{"formula": "gas-phase reaction InCl2(NMe2) → InCl2 + NMe2", "xc": "PBE0-D3(BJ)", "In-N bond distance to the departing ligand in the reactant complex [Å]": 1.985, "overall Wiberg-Mayer bond order between the leaving ligand and the rest of the complex": 0.94, "relaxed force constant of the breaking bond [N/m]": 335, "sum of Bader atomic charges over the leaving ligand in the reactant [e]": -0.46, "ΔE_elec for dissociation into unrelaxed fragments [kJ mol⁻¹]": 229}
{"formula": "gas-phase reaction In(NH2)3 → In(NH2)2 + NH2", "xc": "PBE0-D3(BJ)", "In-N bond distance to the departing ligand in the reactant complex [Å]": 2.026, "overall Wiberg-Mayer bond order between the leaving ligand and the rest of the complex": 0.90, "relaxed force constant of the breaking bond [N/m]": 240, "sum of Bader atomic charges over the leaving ligand in the reactant [e]": -0.53, "ΔE_elec for dissociation into unrelaxed fragments [kJ mol⁻¹]": 307}
{"formula": "gas-phase reaction InMe3(py) → InMe3 + pyridine", "case": "py: pyridine", "xc": "PBE0-D3(BJ)", "In-N bond distance to the departing ligand in the reactant complex [Å]": 2.402, "overall Wiberg-Mayer bond order between the leaving ligand and the rest of the complex": 0.33, "relaxed force constant of the breaking bond [N/m]": 57, "sum of Bader atomic charges over the leaving ligand in the reactant [e]": 0.08, "ΔE_elec for dissociation into unrelaxed fragments [kJ mol⁻¹]": 83}
{"formula": "gas-phase reaction InEt2(hmds) → InEt2 + hmds", "case": "hmds: bis(trimethylsilyl)amido", "xc": "PBE0-D3(BJ)", "In-N bond distance to the departing ligand in the reactant complex [Å]": 2.107, "overall Wiberg-Mayer bond order between the leaving ligand and the rest of the complex": 0.67, "relaxed force constant of the breaking bond [N/m]": 196, "sum of Bader atomic charges over the leaving ligand in the reactant [e]": -0.63, "ΔE_elec for dissociation into unrelaxed fragments [kJ mol⁻¹]": 373}
{"formula": "gas-phase reaction In(iPr-fmd)3 → In(iPr-fmd)2 + iPr-fmd", "case": "iPr-fmd: N,N'-diisopropylformamidinato", "xc": "PBE0-D3(BJ)", "In-N bond distance to the departing ligand in the reactant complex [Å]": 2.261, "overall Wiberg-Mayer bond order between the leaving ligand and the rest of the complex": 0.85, "sum of Bader atomic charges over the leaving ligand in the reactant [e]": -0.61, "ΔE_elec for dissociation into unrelaxed fragments [kJ mol⁻¹]": 365}